Relaxed structures from a DFT study of these cases:
- the etch step (*Si)2(*SiF)SnF + F2(g) → (*Si)(*SiF)SnF2 + *SiF (F2 breaking the Sn-Si back bond; Sn in place of the reacting Si atom) on Si(100)-(2×1), with one F on each dimer atom
- the etch step F2(g) → F (on a further Si) + F (on the site's own Sn and its neighbour Si), with the surface's Sn-Si parted (the first reaction of F2 near the Sn-Si back bond of (*Si)2(*SiF)SnF; Sn in place of the reacting Si atom) on Si(100)-(2×1), with one F on each dimer atom

They can include metastable forms, forms that only their symmetry keeps from distorting, and reference structures, such as a clean host or a free molecule. Many lattices were held, and may come from another functional. Learned potentials proposed many of the starting structures, and made any amorphous part.

A slab (10 F, 16 H, 55 Si and 1 Sn atoms), relaxed in r2SCAN+rVV10 with the first 32 atoms held:
82
Lattice="10.8715 0 0 0 10.8715 0 0 0 25" pbc="T T F"
H 0.806 0.806 6.004
H 6.24 0.804 6
H 1.912 1.912 6.004
H 7.35 1.914 6
H 3.523 3.523 6.004
H 8.957 3.522 6
H 4.63 4.63 6.004
H 10.068 4.632 6
H 0.804 6.24 6
H 6.241 6.241 6.004
H 1.914 7.35 6
H 7.348 7.348 6.004
H 3.522 8.957 6
H 8.959 8.959 6.004
H 4.632 10.068 6
H 10.066 10.066 6.004
Si 0 0 6.927
Si 5.436 0 6.927
Si 2.718 2.718 6.927
Si 8.154 2.718 6.927
Si 0 5.436 6.927
Si 5.436 5.436 6.927
Si 2.718 8.154 6.927
Si 8.154 8.154 6.927
Si 4.077 1.359 8.286
Si 9.513 1.359 8.286
Si 1.359 4.077 8.286
Si 6.795 4.077 8.286
Si 4.077 6.795 8.286
Si 9.513 6.795 8.286
Si 1.359 9.513 8.286
Si 6.795 9.513 8.286
Si 2.727 0.005 9.625
Si 8.129 0.021 9.64
Si 5.444 2.705 9.646
Si 10.863 2.737 9.645
Si 2.7 5.447 9.645
Si 0.026 8.12 9.639
Si 5.425 8.163 9.635
Si 8.17 5.417 9.657
Si 1.367 1.368 10.949
Si 9.508 9.497 10.904
Si 4.046 4.055 10.954
Si 6.766 6.776 10.961
Si 4.097 9.553 11
Si 6.791 1.375 11.062
Si 9.544 4.089 11.072
Si 1.373 6.784 11.074
Si 8.166 8.135 12.244
Si 10.853 10.861 12.223
Si 2.72 2.701 12.329
Si 5.367 5.417 12.305
Si 8.162 2.738 12.435
Si 2.718 8.243 12.365
Si 5.435 10.867 12.439
Si 0.035 5.426 12.507
Si 4.213 6.985 13.644
Si 9.528 1.27 13.674
Si 6.77 4.161 13.721
Si 9.478 6.858 13.729
Si 6.895 9.483 13.684
Si 1.308 9.594 13.684
Si 4.03 1.354 13.77
Si 1.345 3.916 13.806
F 3.198 6.374 14.794
Si 0.407 2.099 14.948
Si 7.677 5.965 14.939
Si 6.022 7.731 14.929
Si 10.396 8.671 14.905
Si 8.67 10.366 14.906
Si 2.191 0.467 14.993
Si 5.273 2.929 15.022
Sn 3.084 4.158 15.752
F 6.022 2.227 16.25
F 10.702 2.53 16.377
F 8.037 5.555 16.444
F 5.573 8.11 16.417
F 10.781 8.292 16.41
F 2.556 10.689 16.403
F 8.273 10.744 16.409
F 2.533 2.454 16.628
F 2.837 5.297 17.267

A slab (10 F, 16 H, 55 Si and 1 Sn atoms), relaxed in r2SCAN+rVV10 with the first 32 atoms held:
82
Lattice="10.8715 0 0 0 10.8715 0 0 0 27.5" pbc="T T F"
H 0.806 0.806 6.004
H 6.24 0.804 6
H 1.912 1.912 6.004
H 7.35 1.914 6
H 3.523 3.523 6.004
H 8.957 3.522 6
H 4.63 4.63 6.004
H 10.068 4.632 6
H 0.804 6.24 6
H 6.241 6.241 6.004
H 1.914 7.35 6
H 7.348 7.348 6.004
H 3.522 8.957 6
H 8.959 8.959 6.004
H 4.632 10.068 6
H 10.066 10.066 6.004
Si 0 0 6.927
Si 5.436 0 6.927
Si 2.718 2.718 6.927
Si 8.154 2.718 6.927
Si 0 5.436 6.927
Si 5.436 5.436 6.927
Si 2.718 8.154 6.927
Si 8.154 8.154 6.927
Si 4.077 1.359 8.286
Si 9.513 1.359 8.286
Si 1.359 4.077 8.286
Si 6.795 4.077 8.286
Si 4.077 6.795 8.286
Si 9.513 6.795 8.286
Si 1.359 9.513 8.286
Si 6.795 9.513 8.286
Si 8.13 0.025 9.642
Si 10.855 2.738 9.629
Si 2.718 5.439 9.638
Si 8.149 5.428 9.648
Si 0.031 8.135 9.635
Si 5.43 8.151 9.642
Si 2.742 10.843 9.629
Si 5.439 2.723 9.663
Si 1.394 1.381 10.904
Si 9.522 9.513 10.917
Si 9.499 4.068 11.035
Si 4.123 4.153 10.99
Si 1.37 6.779 11.042
Si 6.742 6.752 10.98
Si 4.071 9.488 11.04
Si 6.779 1.359 11.069
Si 10.867 0.07 12.226
Si 2.722 2.759 12.232
Si 8.144 8.153 12.216
Si 8.146 2.725 12.447
Si 10.849 5.442 12.4
Si 5.295 5.598 12.447
Si 2.755 8.107 12.443
Si 5.422 10.826 12.439
Si 1.092 9.358 13.518
Si 9.547 1.294 13.729
Si 4.057 1.45 13.663
Si 1.352 4.03 13.657
Si 6.72 4.151 13.67
Si 9.388 6.784 13.667
Si 6.866 9.445 13.696
Si 3.933 7.15 14.274
Si 0.372 2.365 14.932
Si 7.64 5.883 14.924
Si 10.247 8.559 14.889
F 1.882 10.254 14.919
Si 8.633 10.355 14.912
Si 5.128 3.066 14.964
Si 6.063 7.689 15.026
Si 2.342 1.027 15.184
Sn 3.244 4.876 15.19
F 3.105 8.064 15.404
F 5.671 2.429 16.329
F 10.744 2.841 16.373
F 8.119 5.499 16.404
F 10.797 8.251 16.357
F 8.268 10.754 16.418
F 6.007 8.18 16.556
F 2.787 0.91 16.695
F 2.503 4.828 16.987

A slab (10 F, 16 H, 55 Si and 1 Sn atoms), relaxed in r2SCAN+rVV10 with the first 32 atoms held:
82
Lattice="10.8715 0 0 0 10.8715 0 0 0 27.5" pbc="T T F"
H 0.806 0.806 6.004
H 6.24 0.804 6
H 1.912 1.912 6.004
H 7.35 1.914 6
H 3.523 3.523 6.004
H 8.957 3.522 6
H 4.63 4.63 6.004
H 10.068 4.632 6
H 0.804 6.24 6
H 6.241 6.241 6.004
H 1.914 7.35 6
H 7.348 7.348 6.004
H 3.522 8.957 6
H 8.959 8.959 6.004
H 4.632 10.068 6
H 10.066 10.066 6.004
Si 0 0 6.927
Si 5.436 0 6.927
Si 2.718 2.718 6.927
Si 8.154 2.718 6.927
Si 0 5.436 6.927
Si 5.436 5.436 6.927
Si 2.718 8.154 6.927
Si 8.154 8.154 6.927
Si 4.077 1.359 8.286
Si 9.513 1.359 8.286
Si 1.359 4.077 8.286
Si 6.795 4.077 8.286
Si 4.077 6.795 8.286
Si 9.513 6.795 8.286
Si 1.359 9.513 8.286
Si 6.795 9.513 8.286
Si 8.135 0.02 9.639
Si 5.447 2.708 9.648
Si 10.861 2.731 9.642
Si 8.168 5.418 9.634
Si 2.702 5.455 9.644
Si 0.028 8.129 9.642
Si 5.414 8.167 9.641
Si 2.735 10.855 9.637
Si 1.369 1.356 10.941
Si 6.786 6.783 10.931
Si 9.522 9.513 10.917
Si 4.071 4.088 10.952
Si 9.512 4.078 11.042
Si 6.789 1.361 11.057
Si 1.373 6.795 11.074
Si 4.066 9.51 11.052
Si 8.156 8.154 12.227
Si 2.714 2.726 12.279
Si 5.423 5.45 12.292
Si 0.006 10.861 12.261
Si 8.16 2.722 12.431
Si 10.862 5.436 12.434
Si 5.421 10.865 12.433
Si 2.717 8.175 12.474
Si 9.549 1.296 13.701
Si 4.02 1.391 13.725
Si 1.32 3.973 13.714
Si 6.757 4.118 13.717
Si 9.457 6.851 13.691
Si 6.866 9.477 13.68
Si 4.194 6.848 13.754
Si 1.291 9.563 13.761
Si 2.201 0.51 14.944
Si 0.453 2.183 14.927
Si 7.68 5.925 14.905
Si 6.036 7.687 14.919
Si 10.314 8.663 14.917
Si 8.632 10.387 14.895
Si 5.099 3.047 14.991
Sn 3.238 4.912 15.144
F 5.648 2.5 16.39
F 0.064 2.58 16.429
F 8.071 5.545 16.411
F 8.23 10.769 16.398
F 2.596 0.183 16.461
F 5.778 8.073 16.457
F 10.56 8.269 16.454
F 2.027 8.228 16.784
F 3.438 8.259 16.774
F 2.7 5.362 16.945

A slab (10 F, 16 H, 55 Si and 1 Sn atoms), relaxed in r2SCAN+rVV10 with the first 32 atoms held:
82
Lattice="10.8715 0 0 0 10.8715 0 0 0 27.5" pbc="T T F"
H 0.806 0.806 6.004
H 6.24 0.804 6
H 1.912 1.912 6.004
H 7.35 1.914 6
H 3.523 3.523 6.004
H 8.957 3.522 6
H 4.63 4.63 6.004
H 10.068 4.632 6
H 0.804 6.24 6
H 6.241 6.241 6.004
H 1.914 7.35 6
H 7.348 7.348 6.004
H 3.522 8.957 6
H 8.959 8.959 6.004
H 4.632 10.068 6
H 10.066 10.066 6.004
Si 0 0 6.927
Si 5.436 0 6.927
Si 2.718 2.718 6.927
Si 8.154 2.718 6.927
Si 0 5.436 6.927
Si 5.436 5.436 6.927
Si 2.718 8.154 6.927
Si 8.154 8.154 6.927
Si 4.077 1.359 8.286
Si 9.513 1.359 8.286
Si 1.359 4.077 8.286
Si 6.795 4.077 8.286
Si 4.077 6.795 8.286
Si 9.513 6.795 8.286
Si 1.359 9.513 8.286
Si 6.795 9.513 8.286
Si 8.135 0.02 9.641
Si 5.448 2.707 9.646
Si 10.861 2.732 9.64
Si 8.167 5.419 9.637
Si 2.698 5.459 9.644
Si 0.023 8.133 9.642
Si 5.42 8.163 9.642
Si 2.738 10.85 9.636
Si 1.367 1.353 10.931
Si 4.072 4.09 10.942
Si 6.791 6.785 10.942
Si 9.516 9.511 10.926
Si 9.512 4.078 11.043
Si 6.79 1.361 11.059
Si 1.367 6.801 11.074
Si 4.073 9.504 11.052
Si 2.714 2.725 12.259
Si 5.422 5.444 12.291
Si 8.155 8.155 12.253
Si 0.007 10.863 12.258
Si 8.161 2.722 12.433
Si 10.851 5.446 12.435
Si 5.432 10.855 12.435
Si 2.716 8.175 12.471
Si 9.542 1.286 13.702
Si 4.028 1.395 13.699
Si 1.314 3.971 13.687
Si 6.767 4.127 13.719
Si 4.181 6.833 13.749
Si 9.461 6.858 13.721
Si 6.862 9.472 13.715
Si 1.306 9.58 13.755
Si 2.204 0.548 14.92
Si 0.444 2.195 14.907
Si 7.666 5.94 14.929
Si 5.991 7.687 14.943
Si 10.361 8.662 14.938
Si 8.651 10.373 14.919
Si 5.115 3.033 14.972
Sn 3.242 4.868 15.119
F 5.653 2.48 16.373
F 0.069 2.594 16.412
F 8.052 5.545 16.433
F 8.259 10.769 16.421
F 2.608 0.287 16.451
F 5.632 8.06 16.459
F 10.707 8.268 16.451
F 2.742 8.793 16.665
F 2.673 7.38 16.849
F 2.671 5.135 16.962

A slab (10 F, 16 H, 55 Si and 1 Sn atoms), relaxed in r2SCAN+rVV10 with the first 32 atoms held:
82
Lattice="10.8715 0 0 0 10.8715 0 0 0 27.5" pbc="T T F"
H 0.806 0.806 6.004
H 6.24 0.804 6
H 1.912 1.912 6.004
H 7.35 1.914 6
H 3.523 3.523 6.004
H 8.957 3.522 6
H 4.63 4.63 6.004
H 10.068 4.632 6
H 0.804 6.24 6
H 6.241 6.241 6.004
H 1.914 7.35 6
H 7.348 7.348 6.004
H 3.522 8.957 6
H 8.959 8.959 6.004
H 4.632 10.068 6
H 10.066 10.066 6.004
Si 0 0 6.927
Si 5.436 0 6.927
Si 2.718 2.718 6.927
Si 8.154 2.718 6.927
Si 0 5.436 6.927
Si 5.436 5.436 6.927
Si 2.718 8.154 6.927
Si 8.154 8.154 6.927
Si 4.077 1.359 8.286
Si 9.513 1.359 8.286
Si 1.359 4.077 8.286
Si 6.795 4.077 8.286
Si 4.077 6.795 8.286
Si 9.513 6.795 8.286
Si 1.359 9.513 8.286
Si 6.795 9.513 8.286
Si 8.132 0.021 9.641
Si 5.449 2.704 9.647
Si 10.86 2.734 9.642
Si 8.17 5.417 9.636
Si 2.699 5.454 9.643
Si 0.022 8.131 9.642
Si 5.42 8.166 9.642
Si 2.737 10.855 9.636
Si 1.369 1.359 10.935
Si 4.07 4.082 10.945
Si 6.795 6.786 10.936
Si 9.512 9.51 10.922
Si 9.51 4.075 11.049
Si 4.077 9.515 11.049
Si 6.79 1.362 11.065
Si 1.362 6.79 11.07
Si 10.869 10.87 12.248
Si 2.714 2.724 12.278
Si 5.43 5.439 12.275
Si 8.154 8.154 12.253
Si 8.159 2.721 12.446
Si 10.852 5.435 12.445
Si 2.718 8.172 12.443
Si 5.431 10.866 12.448
Si 9.549 1.285 13.713
Si 4.023 1.398 13.731
Si 1.317 3.966 13.711
Si 6.754 4.128 13.725
Si 4.185 6.834 13.709
Si 9.456 6.852 13.722
Si 6.865 9.475 13.716
Si 1.298 9.567 13.717
Si 2.206 0.493 14.927
Si 0.463 2.172 14.927
Si 7.655 5.943 14.929
Si 5.978 7.688 14.928
Si 10.369 8.655 14.925
Si 8.658 10.367 14.922
Si 5.096 3.059 15.001
Sn 3.227 4.925 15.136
F 2.586 0.103 16.435
F 5.666 2.499 16.386
F 0.094 2.565 16.437
F 8.034 5.552 16.437
F 5.58 8.055 16.437
F 10.756 8.27 16.43
F 8.268 10.758 16.427
F 2.628 5.544 16.867
F 2.958 2.59 17.738
F 3.83 3.42 18.456

A slab (10 F, 16 H, 55 Si and 1 Sn atoms), relaxed in r2SCAN+rVV10 with the first 32 atoms held:
82
Lattice="10.8715 0 0 0 10.8715 0 0 0 27.5" pbc="T T F"
H 0.806 0.806 6.004
H 6.24 0.804 6
H 1.912 1.912 6.004
H 7.35 1.914 6
H 3.523 3.523 6.004
H 8.957 3.522 6
H 4.63 4.63 6.004
H 10.068 4.632 6
H 0.804 6.24 6
H 6.241 6.241 6.004
H 1.914 7.35 6
H 7.348 7.348 6.004
H 3.522 8.957 6
H 8.959 8.959 6.004
H 4.632 10.068 6
H 10.066 10.066 6.004
Si 0 0 6.927
Si 5.436 0 6.927
Si 2.718 2.718 6.927
Si 8.154 2.718 6.927
Si 0 5.436 6.927
Si 5.436 5.436 6.927
Si 2.718 8.154 6.927
Si 8.154 8.154 6.927
Si 4.077 1.359 8.286
Si 9.513 1.359 8.286
Si 1.359 4.077 8.286
Si 6.795 4.077 8.286
Si 4.077 6.795 8.286
Si 9.513 6.795 8.286
Si 1.359 9.513 8.286
Si 6.795 9.513 8.286
Si 8.137 0.016 9.644
Si 0 2.728 9.637
Si 5.447 2.702 9.645
Si 8.163 5.421 9.634
Si 2.698 5.455 9.645
Si 0.021 8.131 9.646
Si 5.418 8.169 9.639
Si 2.733 10.864 9.639
Si 4.06 4.071 10.946
Si 6.789 6.791 10.94
Si 9.524 9.517 10.934
Si 1.364 1.358 10.955
Si 9.515 4.071 11.02
Si 4.074 9.516 11.041
Si 6.783 1.357 11.058
Si 1.376 6.8 11.075
Si 2.745 2.699 12.307
Si 5.419 5.423 12.272
Si 8.16 8.151 12.252
Si 0.024 10.85 12.276
Si 8.177 2.712 12.408
Si 10.843 5.437 12.42
Si 5.427 10.856 12.446
Si 2.672 8.243 12.454
Si 9.523 1.26 13.694
Si 1.206 3.847 13.675
Si 6.832 4.17 13.679
Si 4.226 6.915 13.659
Si 9.493 6.881 13.72
Si 6.87 9.469 13.717
Si 4.007 1.341 13.764
Si 1.397 9.723 13.807
Si 5.387 2.834 14.92
Si 7.706 5.965 14.932
Si 10.453 8.693 14.884
Si 8.673 10.34 14.917
Si 0.364 2.111 15.009
Sn 2.762 5.34 15.044
Si 6.01 7.692 14.952
Si 2.321 0.703 15.333
F 4.436 3.969 15.71
F 6.143 2.105 16.108
F 2.829 1.913 16.365
F 10.719 2.721 16.399
F 8.059 5.538 16.434
F 10.786 8.248 16.389
F 2.518 10.409 16.426
F 8.305 10.719 16.429
F 5.582 8.041 16.453
F 2.404 5.792 16.862

A slab (10 F, 16 H, 55 Si and 1 Sn atoms), relaxed in r2SCAN+rVV10 with the first 32 atoms held:
82
Lattice="10.8715 0 0 0 10.8715 0 0 0 25" pbc="T T F"
H 0.806 0.806 6.004
H 6.24 0.804 6
H 1.912 1.912 6.004
H 7.35 1.914 6
H 3.523 3.523 6.004
H 8.957 3.522 6
H 4.63 4.63 6.004
H 10.068 4.632 6
H 0.804 6.24 6
H 6.241 6.241 6.004
H 1.914 7.35 6
H 7.348 7.348 6.004
H 3.522 8.957 6
H 8.959 8.959 6.004
H 4.632 10.068 6
H 10.066 10.066 6.004
Si 0 0 6.927
Si 5.436 0 6.927
Si 2.718 2.718 6.927
Si 8.154 2.718 6.927
Si 0 5.436 6.927
Si 5.436 5.436 6.927
Si 2.718 8.154 6.927
Si 8.154 8.154 6.927
Si 4.077 1.359 8.286
Si 9.513 1.359 8.286
Si 1.359 4.077 8.286
Si 6.795 4.077 8.286
Si 4.077 6.795 8.286
Si 9.513 6.795 8.286
Si 1.359 9.513 8.286
Si 6.795 9.513 8.286
Si 2.727 0.004 9.64
Si 8.13 0.019 9.637
Si -0.001 2.732 9.64
Si 5.448 2.701 9.639
Si 2.703 5.449 9.644
Si 8.158 5.422 9.65
Si 0.028 8.121 9.639
Si 5.419 8.171 9.642
Si 4.063 4.059 10.943
Si 9.513 9.503 10.906
Si 1.382 1.387 10.969
Si 9.538 4.087 11.035
Si 6.76 6.783 10.964
Si 4.091 9.545 11.033
Si 6.784 1.363 11.055
Si 1.367 6.779 11.071
Si 8.159 8.148 12.243
Si 10.865 10.863 12.231
Si 2.734 2.748 12.342
Si 5.381 5.404 12.309
Si 8.182 2.718 12.394
Si 2.726 8.201 12.4
Si 5.426 0.018 12.467
Si 0.024 5.397 12.466
Si 9.509 1.255 13.682
Si 6.826 4.145 13.677
Si 4.2 6.909 13.697
Si 9.491 6.851 13.69
Si 6.882 9.481 13.702
Si 1.32 9.588 13.691
Si 4.013 1.402 13.794
Si 1.388 3.996 13.792
Si 0.423 2.146 14.829
Si 7.705 5.956 14.908
F 3.246 6.291 14.883
Si 6.028 7.698 14.923
Si 10.404 8.652 14.885
Si 8.673 10.342 14.919
Si 2.174 0.496 14.975
Si 5.376 2.894 15.002
F 4.597 4.118 15.76
F 6.137 2.106 16.154
F 0 2.694 16.315
F 2.737 2.528 16.45
Sn 2.167 4.472 16.412
F 8.084 5.54 16.414
F 5.602 8.043 16.432
F 10.802 8.226 16.385
F 8.313 10.712 16.437
F 2.477 10.774 16.429
